NaLi2LaBi2 in #12, neutral Bi vacancy, 24-atom cell, μi = μi(pure element) by PBEsol+D3 (remark: doubtful: it includes the strain energy of another functional's geometry) -> ΔEf 3.59 eV
CaCu4In in F-43m, neutral In vacancy, 24-atom cell, from the pure elements by HSE06 (remark: doubtful: it includes the strain energy of another functional's geometry) -> ΔEf 1.66 eV
Sr2Zn3Ga5 in P-4m2, neutral Zn vacancy (5-fold site), 30-atom cell, from the pure elements by r2SCAN -> ΔEf 1.32 eV
Ba5Bi3O in #69, neutral Bi vacancy (site 2 of 3), 36-atom cell, μi = μi(pure element) by r2SCAN+D3(BJ) -> ΔEf 2.31 eV
Pb3SSeTe in #156, neutral Pb-on-Te antisite defect (site 1 of 2), 36-atom cell, μi = μi(pure element) by PET-OMat-S (machine-learned potential) -> ΔEf 2.29 eV
CaCuIn in P31m, neutral Cu-on-In antisite, 27-atom cell, from the pure elements by LDA (remark: doubtful: it includes the strain energy of another functional's geometry) -> ΔEf 1.39 eV
Ag6Al5 in #8, neutral Al vacancy (next to 4 Ag and 8 Al), 33-atom simulation cell, Al-rich chemical potentials by r2SCAN -> ΔEf 0.61 eV
Fe9O10 in #2, neutral O vacancy (site 4 of 5), 38-atom simulation cell, Fe-rich chemical potentials by PBEsol (remark: not the ground state) -> ΔEf 0.67 eV
Sr2Au4AlSn3 in #115, neutral Sr vacancy, 30-atom cell, μi = μi(pure element) by HSE06 (remark: doubtful: it includes the strain energy of another functional's geometry) -> ΔEf 3.42 eV
Cu2CdGeS2Te2 in #42, neutral Ge-on-Te antisite defect, 32-atom cell, μi = μi(pure element) by HSE06 (remark: doubtful: it includes the strain energy of another functional's geometry) -> ΔEf 1.76 eV
Y3Zn2Al3 in #63, neutral Y vacancy (next to 5 Al, 6 Y and 4 Zn), 48-atom cell, μi = μi(pure element) by r2SCAN -> ΔEf 2.66 eV
Cd3ZnS2Te2 in #6, neutral Cd vacancy (site 1 of 3), 32-atom cell, μi = μi(pure element) by optB88-vdW (remark: doubtful: it includes the strain energy of another functional's geometry) -> ΔEf 2.75 eV
YScIn2N4 in #139, neutral Y vacancy, 32-atom cell, μi = μi(pure element) by r2SCAN+D3(BJ)-ATM -> ΔEf 9.77 eV
Sr2MgPt4Ga3 in #115, neutral Ga vacancy (8-fold site), 40-atom cell, μi = μi(pure element) by r2SCAN -> ΔEf 1.81 eV
Mg3Cd5Se8 in Pm, neutral Se vacancy (site 2 of 6), 32-atom cell, from the pure elements by r2SCAN -> ΔEf 3.15 eV
Ti7Al in #225, neutral Ti vacancy (next to 2 Al and 10 Ti), 32-atom simulation cell, Ti-rich chemical potentials by AM05 (remark: doubtful: it includes the strain energy of another functional's geometry) -> ΔEf 2.30 eV
Rb2PdCl3I in #38, neutral Rb vacancy, 28-atom cell, μi = μi(pure element) by MACE-MPA-0 (machine-learned potential) -> ΔEf 3.47 eV
Cu2ZnGeS2Se2 in #42, neutral Cu-on-S antisite defect, 40-atom cell, μi = μi(pure element) by r2SCAN+D3(BJ)-ATM (remark: doubtful: it includes the strain energy of another functional's geometry) -> ΔEf 3.42 eV
Au4InSi in #2, neutral Au vacancy (site 3 of 4), 36-atom cell, μi = μi(pure element) by r2SCAN (remark: doubtful: it includes the strain energy of another functional's geometry) -> ΔEf 0.32 eV
CdZn5S5Se in #8, neutral S vacancy (site 2 of 5), 36-atom cell, μi = μi(pure element) by optB88-vdW (remark: doubtful: it includes the strain energy of another functional's geometry) -> ΔEf 3.36 eV
RuRh3 in #139, neutral Ru vacancy, 32-atom simulation cell, Rh-rich chemical potentials by MS0 (remark: doubtful: it includes the strain energy of another functional's geometry) -> ΔEf 2.06 eV
BaAuAl6 in P4/mmm, neutral Au-on-Al antisite (5-fold site), 32-atom cell, from the pure elements by HSE06 (remark: doubtful: it includes the strain energy of another functional's geometry) -> ΔEf -1.09 eV
MgZnO2 in #26, neutral O vacancy (site 2 of 2), 32-atom cell, μi = μi(pure element) by LDA (remark: doubtful: it includes the strain energy of another functional's geometry) -> ΔEf 5.63 eV
Cs2SrSn2Se4 in #12, neutral Se vacancy (3-fold site), 27-atom cell, μi = μi(pure element) by HSE06 -> ΔEf 2.70 eV